At the r2SCAN+U fit to orders, Monte Carlo level, Ac<sub>2</sub>NiMnO<sub>6</sub> (P-3m1) shows a Curie temperature T<sub>C</sub> by total-energy mapping of 225 K.
At the r2SCAN+U fit to orders, Monte Carlo level, LaMnO<sub>3</sub> (P2<sub>1</sub>/c) shows a Curie temperature T<sub>C</sub> by total-energy mapping of 583 K. In the lab, LaMnO3 (phase not stated) shows a Curie temperature of 170 K (nonstoichiometric, 20% Mn4+, neutron diffraction).
According to r2SCAN+rVV10 fit to orders, Monte Carlo, CrSeCl (Pmmn) (transition: Curie) has a Curie temperature T<sub>C</sub> by total-energy mapping of 158 K.
According to r2SCAN fit to orders, Monte Carlo, Fe<sub>2</sub>In<sub>2</sub>Cr<sub>7</sub>S<sub>16</sub> (R3m) (transition: Curie) has a Curie temperature T<sub>C</sub> by total-energy mapping of 257 K.
According to r2SCAN+U fit to orders, Monte Carlo, FeOF (Cm) (transition: Curie) has a Curie temperature T<sub>C</sub> by total-energy mapping of 422 K.
At the r2SCAN+U fit to orders, Monte Carlo level, NaMnCl<sub>4</sub> (R-3) (transition: Curie) shows a Curie temperature T<sub>C</sub> by total-energy mapping of 81 K.
According to r2SCAN fit to orders, Monte Carlo, RbNiMoF<sub>6</sub> (F-43m) (transition: Curie) has a Curie temperature T<sub>C</sub> by total-energy mapping of 87 K.
According to r2SCAN+U fit to orders, Monte Carlo, LiCr<sub>2</sub>O<sub>4</sub> (P4<sub>1</sub>22) (transition: Curie) has a Curie temperature T<sub>C</sub> by total-energy mapping of 69 K.